Computed values

reaction Ru(chd)(CO)3* → Ru(chd)(CO)2* + CO* on Ru(0001) precovered with 7.5 H per nm², 1.59 nm² cell, chd: 1,3-cyclohexadiene | harmonic transition-state theory on rev-vdW-DF2 (remark: this method missed its lab check on clean surfaces' barriers; may be too fast, as any rise to the separated fragments isn't counted) | base-10 logarithm of the forward reaction rate constant in s⁻¹ at 200 °C 11.6 | base-10 logarithm of the forward reaction rate constant in s⁻¹ at 300 °C 11.9 | base-10 logarithm of the forward reaction rate constant in s⁻¹ at 400 °C 12.1 | log10 of the reactive sticking coefficient at 300 °C, neglecting site blocking by the layer 0.0